Simulation summary

compound; space group; system; functional; remark; result
BCo2FO3; R-3c; -; r2SCAN meta-GGA; not the ground state; calculated band gap 1.82 eV
Cr3Ge; Pm-3n; -0.5% uniaxial deformation along [111]; AM05; -; "density of states within about 0.2 eV of the Fermi level 0.743 states/eV per atom; energy relative to the unstrained cell 0.328 meV/atom; uniaxial stress, positive in tension -1.769 GPa"
AuMnNi4; P-1; in the MnPd4Au lattice; HSE06 hybrid DFT; -; net magnetic moment 0.56 μB per atom
Zr4RuSi4; C2/m; +1.2% shear strain between [010] and [001]; TM; -; density of states within about 0.2 eV of the Fermi level 0.468 states/eV per atom
CRe2Si2Y2; C2/m; pressurized to 9 GPa; r2SCAN meta-GGA; -; density of states within about 0.2 eV of the Fermi level 0.498 states/eV per atom
AuIn2Ti3; P4/mmm; +1.5% (001) biaxial strain; r2SCAN meta-GGA; -; volume 18.5 Å³ per atom
C6H6In2F2O4; P-1; pressurized to 1 GPa; r2SCAN+D3(BJ)-ATM; -; mean electron effective mass 0.93 electron masses
IrNiSi4; R-3m; +0.8% uniaxial strain along [0001]; DFT (PBEsol); -; volume 14.2 Å³ per atom
V2W2Mo3; C2/m; -2.25% biaxial strain in the (001) plane; r2SCAN meta-GGA; doubtful: the average over energy may be far from the value at the Fermi level itself, and can even change the other way; density of states within about 0.2 eV of the Fermi level 0.487 states/eV per atom
AgCo2RhSc4; R-3m; -; PET-OMat-S (machine-learned potential); -; bulk modulus 105 GPa
Al2Co4FeW; R-3m; -; AM05; -; net magnetic moment 0.86 μB per atom
Ba2Ge2AsP3; C2; -; HSE06 hybrid DFT; -; volume 26.5 Å³ per atom
PSeSiTeY4; Imma; C2/m ordering, 50% unlike pairs; DFT (PBEsol); -; formation energy -1.50 eV per atom
C9H4BrN3S2; P21/c; -; DFT-LDA; -; calculated band gap 1.56 eV
CdO5RhSr2; Immm; -2.25% (001) biaxial strain; r2SCAN meta-GGA; -; volume 13.7 Å³ per atom
InLi2Pd; F-43m; -; WC; -; volume 15.8 Å³ per atom